Simulation summary

bare, unpassivated (10-10) AlN, Cl atom (in ClMoO2; bonded to Mo, and to Al of the surface) of reacted MoO2Cl2 (split into ClMoO2 (on Al and N) and Cl (on Al)), areal coverage of 1.08 per square nanometer by PBEsol ΔSCF on r2SCAN+rVV10 geometries (remark: not checked against measurements; other products may be lower) => Cl 2p3/2 XPS chemical shift referenced to the Cl atom bonded to Mo in the free MoO<sub>2</sub>Cl<sub>2</sub> molecule -2.89 eV
gas-phase reaction SiHCl<sub>3</sub> + HI → SiHCl<sub>2</sub>I + HCl by transition-state theory with Eckart tunneling on ωB97M-V//ωB97X-D3(BJ) (remark: this method missed its lab check on rates) => decadic logarithm of the fraction of reactive collisions in the infinite-pressure limit at 100 °C -27.3, decadic logarithm of the fraction of reactive collisions in the infinite-pressure limit at 200 °C -22.2, decadic logarithm of the fraction of reactive collisions in the infinite-pressure limit at 300 °C -18.9, decadic logarithm of the fraction of reactive collisions in the infinite-pressure limit at 400 °C -16.6
single Ag atom on freestanding GaSe monolayer with one Se vacancy in the top Se layer by HSE06+rVV10 on r2SCAN+rVV10 geometries (remark: not checked against measurements; from below, a trap on the path costs more to leave) => penetration barrier from above, relative to the landing site 1.77 eV, energy barrier for penetration through the sheet from below, measured from the landing site 0.70 eV
gas-phase dissociative ionization e⁻ + ZnEt(OEt) → ZnEt + OEt⁺ (rearranged) + 2 e⁻ by r2SCAN-D4//ωB97X-D3(BJ) (remark: not checked against measurements) => thermochemical threshold at 0 K 9.91 eV
amorphous InGaZnO4 of low density (5.24 g/cm³), In atom (neighbours O at 2.07, 2.08, 2.13, 2.17 and 2.23 Å; nearest metal In at 3.24 Å; 4.49 Å from the defect) at an O vacancy (charge +1; the missing O was bonded to 2 In and 1 Ga; nearest metals Ga at 1.8 Å, In at 2.3 Å, In at 2.4 Å, Ga at 3.2 Å and In at 3.4 Å) by r2SCAN (remark: a learned potential made the glass; this form is never the stable one in HSE06) => s-orbital spin population in the atom's PAW sphere 0.003 electrons, p-orbital spin population in the atom's PAW sphere 0.001 electrons, d spin density integrated over the atom's PAW sphere 0.000 electrons
the gas-phase dissociative ionization e⁻ + Mg(CF3)Cl → MgCl + CF3⁺ + 2 e⁻ by r2SCAN-D4//ωB97X-D3(BJ) (remark: not checked against measurements) => thermochemical threshold at 0 K 11.60 eV
amorphous SiO<sub>2</sub> with 4.1 OH/nm², reaction Ru(C6H6)(chd) → Ru(C6H6)* + chd (with further changes of bonds; Ru(C6H6)(chd) = (benzene)(1,3-cyclohexadiene)ruthenium), A = 1.45 nm², P = 10 Pa by transition-state theory on optB88-vdW//r2SCAN+rVV10 (remark: r2SCAN+rVV10 missed its lab check on sticking probabilities; a lower path may exist; an upper limit; one patch of a glass that a learned potential made; other bonds change too; the adsorbed product is no minimum; the products lie above the transition state; the slab has a lower form) => log₁₀ of the net reaction rate per surface site (s⁻¹) at 150 °C, side reactions ignored -4.8, log₁₀ of the net reaction rate per surface site (s⁻¹) at 250 °C, side reactions ignored -3.8, log₁₀ of the net reaction rate per surface site (s⁻¹) at 350 °C, side reactions ignored -3.4, log₁₀ of the net reaction rate per surface site (s⁻¹) at 450 °C, side reactions ignored -3.0
SiO<sub>2</sub> on the (001) surface of relaxed Si<sub>0.25</sub>Ge<sub>0.75</sub>, Si atom (bonded to 4 O at 1.61 to 1.63 Å; 5.6 Å into the amorphous SiO2 from the interface) in a stack by HSE06 ΔSCF (remark: atoms' shifts narrowly missed their lab check; one small model of the interface; the alloy is an ordered stand-in; the frozen core made Si's shifts 12% too large in test molecules; includes this model's interface dipole) => Si 2p chemical shift from the average binding energy in the bulk-like region of the Si<sub>0.25</sub>Ge<sub>0.75</sub> 4.37 eV
bare Ru(0001), HfCl4 adsorbed on a full inhibitor layer of 1-hexyne (bound by BuCCH → C6H9* + ½ H2; 6.3 per nm²), 1.57 nm² cell by transition-state theory on optB88-vdW//r2SCAN+rVV10 (remark: not checked against measurements; with estimated vibrations) => log10(k<sub>des</sub>/s⁻¹) for molecular desorption at 150 °C 12.4
tetragonal P4mm BaTiO<sub>3</sub>(001) ferroelectric capacitor with Pt(001) electrodes under short-circuit boundary conditions, 9 cation planes thick, ending in TiO2, fcc Pt strained to fit the film, abrupt single-domain model, polarity named as it started, planes counted from the interface that the polarization points away from by r2SCAN+rVV10 (remark: not checked against measurements; the film lost most of its polarization as it relaxed) => cation–anion polar displacement along the film normal in cation plane 7 0.00 angstrom, cation–anion polar displacement along the film normal in cation plane 8 0.00 angstrom, cation–anion polar displacement along the film normal in cation plane 9 0.06 angstrom
aqueous oxidation of the Si-Si bond of Si(OSiH3)2(SiH3)-SiH3 (a cluster model of silicon under its native oxide) by HO2⁻, 1 M etchant, +3 explicit H2O, multi-step oxidation by PBE0-D3(BJ)/SMD//B3LYP-D4 (remark: this method missed its lab check; no saddle was found, so a constrained structure stands in for it) => free energy of the Si–O bond-forming transition state TS1 relative to the isolated reactants at 25 °C 29.2 kJ mol⁻¹
monoclinic P21/c Hf<sub>0.5</sub>Zr<sub>0.5</sub>O<sub>2</sub> with 6.25% cation-site La doping and 1.56% of O sites vacant for charge compensation, in-plane cell vectors of the polar phase's (111) plane scaled by +2% biaxial strain, own orientation of lowest energy, one special quasi-random Hf<sub>15</sub>Zr<sub>15</sub>La<sub>2</sub>O<sub>63</sub> cell by r2SCAN (remark: not checked against measurements) => shortest axis of the pseudocubic unit cell 5.008 angstrom, b<sub>pc</sub> (a<sub>pc</sub> ≤ b<sub>pc</sub> ≤ c<sub>pc</sub>) 5.172 angstrom, maximum pseudocubic lattice parameter 5.353 angstrom
LiNbO<sub>3</sub> (lithium metaniobate) (R3c), LiNbO<sub>3</sub>-type phase, under pure shear stress on (01-12) along [0-111] by r2SCAN => volume strain ε<sub>V</sub> under 16.6% applied shear strain 2.0 %, volume strain ε<sub>V</sub> under 17.5% applied shear strain 2.7 %, volume strain ε<sub>V</sub> under 17.9% applied shear strain 3.4 %, volume strain ε<sub>V</sub> under 18.4% applied shear strain 4.2 %, volume strain ε<sub>V</sub> under 19.2% applied shear strain 6.5 %, volume strain ε<sub>V</sub> under 21% applied shear strain 10.7 %
HfO<sub>2</sub>(-111) (monoclinic, clean surface), F atom (bonded to Hf of the surface) of reacted XeF2 (split into Xe (on Hf) and 2 × F (on Hf)), areal coverage of 0.76 per square nanometer by r2SCAN on r2SCAN+rVV10 geometries (remark: other products may be lower) => Bader charge on F in the ground state -0.68 e, QTAIM charge of F in the presence of the core hole, including the hole's charge 0.04 e, Bader electrons gained by the adsorbate upon core-hole creation (overestimates the charge transfer) 0.28
fragmentation SiH<sub>3</sub>CH<sub>3</sub>(a) → CH<sub>3</sub>(a) + SiH<sub>3</sub>(a) on (210)-oriented TiSi with silicon termination (axis convention b < c < a) by rev-vdW-DF2 => C–Si distance in the transition state, breaking bond 2.27 angstrom, magnitude of the TS imaginary frequency with the slab atoms held fixed 111 1/cm, transition-state net Bader charge of the adsorbate -0.67 e, ZPE correction to E<sub>a</sub>,fwd -0.06 eV
gaseous In(CH3)3 by HSE06-D3(BJ)//r2SCAN+rVV10 (remark: only r2SCAN+rVV10 has a lab check's verdict) => ΔE<sub>dim</sub> per dimer, negative when the dimer is bound -0.36 eV
aqueous-phase Sn–O bond breaking by the HF<sub>2</sub>⁻ anion in tin silicate modeled by the Sn(OH)<sub>3</sub>-OSi(OH)<sub>3</sub> cluster, pathway with the entering group first bound to the metal, at 1 M etchant with 3 more explicit waters by r2SCAN-D4/SMD//B3LYP-D4 (remark: this method missed its lab check; includes the metal's uptake of water; the metal may hold too few waters; forms with a further bridge, which can be much lower, were left out) => Gibbs free energy of the reactant complex relative to the separated reactants at 25 °C -68.0 kJ mol⁻¹, free energy of the Sn–F bond-forming transition state TS1 relative to the isolated reactants at 25 °C -31.3 kJ mol⁻¹, relative Gibbs energy of intermediate 1 (bond intact, new group other than H2O on the metal center, 25 °C, separated reactants = 0) -95.1 kJ mol⁻¹, Gibbs free energy change ΔG on going from the separated reactants to the second TS (Sn–F bond formation) at 25 °C -45.1 kJ mol⁻¹, second-intermediate free energy referenced to the free reactants (bond not yet broken, entering group other than water bonded to the metal, 25 °C) -110.7 kJ mol⁻¹, ΔG‡ of TS3 (step with 2 H transfers) with respect to the separated reactants at 25 °C -90.9 kJ mol⁻¹
monoclinic zirconium(IV) oxide, lanthanum at the zirconium position (La<sub>Zr</sub>), charge +1, spin 1, about C1 symmetry, nucleus: O with 1 O at 2.11 Å and 4 Zr at 2.22 to 2.45 Å, 2.11 Å from the atom with the most spin by HSE06 (remark: a lower, rearranged state exists) => a<sub>iso</sub>(¹⁷O) -36.3 MHz, anisotropic ¹⁷O hyperfine coupling constant b (A∥ = a + 2b) -36.4 MHz, ¹⁷O nuclear quadrupole coupling e²Qq/h -7.21 MHz, electric field gradient asymmetry parameter 0.04, atomic spin population (Voronoi partitioning) 0.450 electrons, s-orbital spin population in the atom's PAW sphere 0.012 electrons
Al<sub>3</sub>Sc(111) slab with one Zr atom substituted at the Sc site 0.2 Å below its Al/Sc-terminated surface by rev-vdW-DF2 (remark: this method missed its lab check on pure metals) => ΔE<sub>sub</sub> (Zr from Zr(s), Sc to Sc(s)) -0.20 eV, segregation energy E<sub>seg</sub> with respect to the same type of site at a depth of 4.9 Å (negative if this site is favoured) -0.03 eV
In-Ga-O in the amorphous phase (In:Ga at. ratio 3:1), In atom (bonded to 5 O; to 6 O without the defect; 2.31 Å from the defect) at an O vacancy holding one H (charge +1; as H on metal; the missing O was bonded to 4 In; nearest metals In at 2.1 Å, In at 2.2 Å, In at 2.3 Å, In at 3.0 Å and Ga at 3.3 Å) by r2SCAN (remark: not checked against measurements; a learned potential made the glass; without the cell's charged background, about 0.2 eV higher per unit of positive charge; with the core hole its sign may differ) => initial-state chemical shift of the In 1s binding energy from its mean in the defect-free film -0.48 eV, initial-state ΔBE(In 1s) vs. the same atom without the defect 0.30 eV
the aqueous cleavage of the Ge-Ge bond of GeH2(GeH3)-GeH3 (a cluster model of germanium) by F⁻, 3 further explicit waters, etchant at 1 mol/L, direct path with no adduct by DLPNO-CCSD(T)/CBS//B3LYP-D4 plus ωB97M-V/SMD solvation (remark: this method missed its lab check; ωB97M-V's barriers for Ge and SiGe are far above those from measured etch rates) => free energy of activation ΔG<sub>act</sub> (25 °C, max. rise from reactants or any prior minimum) 178.8 kJ mol⁻¹, log10 of the per-bond transition state theory rate in s⁻¹ at 25 °C in 1 M etchant -18.5
a 5-atom Rh cluster on bare TiN(111), ending in Ti, lowest form found, unreacted with the surface by r2SCAN+rVV10 (remark: this method missed its lab check; a larger cell may hold a lower, longer shape; the program warned about an electronic state; the slab's magnetism may be an artefact) => energy gain per atom on clustering of isolated adatoms (positive if clustering is favorable) 0.24 eV, energy required to detach a single atom from the cluster onto the bare surface as an isolated adatom 0.34 eV
H on O's site in a stack of monoclinic HfO<sub>2</sub>(001) between TaN(001) electrodes, 2.3 Å from the outermost electrode layer at interface 1, site with 2 Hf + 1 Ta nearest neighbours, areal density 7.5×10¹³ cm⁻² by r2SCAN (remark: one site in one model; the defect moves or rebonds away from this site; includes a wider rearrangement of the stack; not checked against measurements) => defect formation energy, E<sub>F</sub> set by the metal electrode, μ from the total energies of the H<sub>2</sub> and O<sub>2</sub> molecules 5.17 eV
amorphous indium gallium zinc oxide with an atomic ratio of In:Ga:Zn = 1:1:4, Zn atom (bonded to 4 O; 3.36 Å from the defect) at an O vacancy (charge 0; the missing O was bonded to 1 Ga and 3 Zn; nearest metals Zn at 1.5 Å, Ga at 1.6 Å, Zn at 2.2 Å, Zn at 2.6 Å and Zn at 2.8 Å) by LAK on r2SCAN geometries (remark: such values missed their lab check; a learned potential made the glass; includes a lasting rearrangement of the glass) => C_Q (e²qQ/h) of ⁶⁷Zn -18.5 MHz